Calculated properties

According to a mean-field microkinetic model on r²SCAN+rVV10//rev-vdW-DF2 (worse than guessing on published processes), thermal ALD of NiSi2 on Si-terminated NiSi2(111) from Ni(tmeda)Cl2, then SiH3Cl (doses: 10 Pa for 2 s then 100 Pa for 10 s, with 5 s purges, tmeda: tetramethylethylenediamine) (remark: this model missed its lab check; growth from the precursor alone may be false; the model has no sink for the precursor's carbon, so any that stays limits growth; some by-products' volatility is assumed; the precursor may be bound too weakly, as this method favours another spin; saturation is unsure, as dense layers rebuild the surface; self-limited growth, off the film's composition) has a net GPC (Ni, 300 °C) of 2.5 atoms/nm² and a net GPC (Si, 300 °C) of 3.1 atoms/nm². According to a mean-field microkinetic model on optB88-vdW//rev-vdW-DF2 (worse than guessing on published processes), the thermal NiSi ALD sequence NiCp(NO)/purge/SiH3CH3/purge on Ni/Si-terminated NiSi(111) (doses: 10 Pa for 2 s then 100 Pa for 10 s, with 5 s purges) (remark: this model missed its lab check; the model has no sink for the precursor's carbon, so any that stays limits growth; saturation is unsure, as dense layers rebuild the surface; no growth of NiSi, with solid Si3N4 favoured; that may be false, as this functional puts deposition too far uphill; not yet steady) has a net GPC (Ni, 200 °C) of 0.014 atoms/nm² and a net GPC (Si, 200 °C) of 0.0080 atoms/nm².